Computed values

PbZnTi2O6 (space group #15)
functional: r2SCAN meta-GGA
EFG V_zz (Ti): -2.23 ×10²¹ V/m²
(V_xx − V_yy)/V_zz at the Ti site: 0.17
Ti NQCC (absolute value): 13.3 MHz
Ti NQR frequency ν_NQR (highest line): 2.84 MHz

NiSbO(PO4)2 (space group Pnma)
functional: r2SCAN+U shifted to the HSE06 gap
index of refraction for a-polarized light (589 nm): 2.20
n (E ∥ b, λ = 589 nm): 2.04
index of refraction along c at a wavelength of 589 nm: 1.81